| Formula | Space group | Theory | Average interband ε₂ between 800 and 2500 nm |
|---|---|---|---|
| monoclinic Ga2V2Ta | C2/m | r2SCAN | 40 |
| rhombohedral Sn5Ni5NbTi4 | R3m | r2SCAN | 4.3 |
| rhombohedral Al4PdSi | R-3m | r2SCAN | 29 |
| hexagonal AlRuLa2 | P63cm | r2SCAN | 36 |
| AcIrBeN | P4/nmm | r2SCAN | 15 |
| tetragonal RhYBN | P4/nmm | r2SCAN | 21 |
| monoclinic Ti5HfC3 | C2/m | r2SCAN | 21 |
| hexagonal AlZn2Ni | P63/mmc | r2SCAN | 15 |
| tetragonal Ga3CuLa | I-4m2 | r2SCAN | 28 |
| rhombohedral PtRhRu2La6 | R3 | r2SCAN | 31 |
| tetragonal GaZn2Mn | I4/mmm | r2SCAN | 34 |
| Mg2TiFeRh4 | P4/mmm | r2SCAN | 38 |
| Zr6BAs2 | P-62m | r2SCAN | 32 |
| monoclinic InAu3Ag4 | C2/m | r2SCAN | 30 |
| Y3Nb2Al9 | Immm | r2SCAN | 35 |
| orthorhombic Ru5MnZr6 | Immm | r2SCAN | 20 |
| rhombohedral Mo3V2Ti2 | R-3m | r2SCAN | 52 |
| monoclinic Ni2LaB2 | C2/c | r2SCAN | 30 |
| hexagonal Al12Rh4Eu3 | P63/mmc | r2SCAN | 31 |
| Ir7Sn4B3 | P63/m | r2SCAN | 36 |
| Y3Ag2Sn4 | C2/m | r2SCAN | 25 |
| NiSbTe | Pmn21 | r2SCAN | 27 |
| hexagonal CoHf2As2 | P63/mmc | r2SCAN | 29 |
| hexagonal SnAl3In2Ba5 | P-6m2 | r2SCAN | 21 |
| Ti2GaSi3 | Amm2 | r2SCAN | 27 |
| orthorhombic AgSr2Si3 | Fmmm | r2SCAN | 13 |
| orthorhombic Sn2YCa | Pmc21 | r2SCAN | 16 |
| monoclinic Sc4SiPTe2 | P2/m | r2SCAN | 6.2 |
| tetragonal Zn2VTi5 | I4/mmm | r2SCAN | 34 |
| tetragonal Ir3Nb2Mg | P4/mmm | r2SCAN | 30 |
| monoclinic PdIr3Zr4 | Pm | r2SCAN | 36 |
| rhombohedral Sc8C3OSe3 | R-3m | r2SCAN | 10 |